formula; space group; system; theory; cell volume per atom [A^3/atom]
Cu3AsSe4; No. 215; under uniaxial strain of -2% in the [001] direction; vdW-DF-C09; 22
Hf3Mn2Si4; No. 12; -; DFT-r2SCAN; 15
Ag5Si; C2/m; -; SevenNet-l3i5 (machine-learned potential); 18
Nb8Ni3Au; C2/m; -; MACE-MPA-0 (machine-learned potential); 16